L12 AlCo3, (001) biaxial strain, ε = -1.5%
functional: PBEsol+SOC
electronic DOS in a window of about ±0.2 eV centered on the Fermi energy: 1.591 states/eV per atom
highest spin moment of any atom: 1.325 Bohr magnetons
highest atom-resolved orbital moment m_L in absolute value: 0.081 Bohr magnetons

Cd2HgZnTe4 [Cm, No. 8], strained +4.5% in shear between [001] and [010]
functional: hybrid DFT (HSE06)
average nearest-neighbor distance ⟨d_NN⟩: 2.747 Å
shortest Hg–X distance (X in the first shell): 2.820 Å
maximum first-shell Hg–neighbour separation r_max: 2.835 Å

C18H10Br2N2O4 [P2_1/c, No. 14], at a pressure of 2 GPa
functional: PET-MAD-S 1.6+D3(BJ) (machine-learned potential)
remark: doubtful: the cell's symmetry or starting geometry may have kept it from a lower structure; without LO-TO splitting
maximum zone-center phonon frequency (no LO-TO splitting): 3233 cm⁻¹

Mn6C2O [P42/mnm]
functional: DFT-PBEsol
net magnetization: 1.34 μB per atom

Mg2ZnSe2Te [I-4m2]
functional: RS-DDH
calculated band-gap energy: 2.76 eV

NiAs-type AlAs, +1% axial strain in the [0001] direction
functional: DFT-PBEsol
calculated band-gap energy: 0.00 eV
experiment: unstrained AlAs (cubic, F-43m): band gap 2.16 eV (indirect)

TaS2 [R-3m, No. 166], +1% axial strain in the [0001] direction
functional: DFT (LDA)
electronic DOS in a window of about ±0.2 eV centered on the Fermi energy: 0.537 states/eV per atom

Ba2MgSe2F2 [P-4m2, No. 115], lattice parameters set to Ba2CdSe2F2 values
functional: DFT-PBEsol
second-order elastic constant C33: 58.18 GPa
second-order elastic constant C44: 30.68 GPa
Hill-averaged Poisson ratio: 0.276
speed of sound (longitudinal, polycrystalline): 4.019 km s⁻¹
speed of sound (shear waves, polycrystal): 2.237 km s⁻¹
θ_D from elastic constants: 256.3 K

MgSc2Zr [P4/mmm, No. 123]
functional: BEEF-vdW
electronic DOS in a window of about ±0.2 eV centered on the Fermi energy: 1.166 states/eV per atom
mean magnitude of the group velocity on the Fermi surface: 2.232 10⁵ m/s

ZrWS3Se [Pm, No. 6], +1.5% axial strain in the [001] direction
functional: rev-vdW-DF2
electronic DOS in a window of about ±0.2 eV centered on the Fermi energy: 0.546 states/eV per atom
strain energy per atom: 1.901 meV per atom
applied uniaxial stress (σ > 0 for tension): 2.041 GPa

B2F3I3 [P-6, No. 174], at a pressure of 1 GPa
functional: DD-r2SCANH
calculated minimum direct band gap: 4.856 eV

CaAg2Si2 [I4/mmm, No. 139], (100) biaxial strain, ε = -1.2%
functional: OFR2
electronic DOS in a window of about ±0.2 eV centered on the Fermi energy: 0.278 states/eV per atom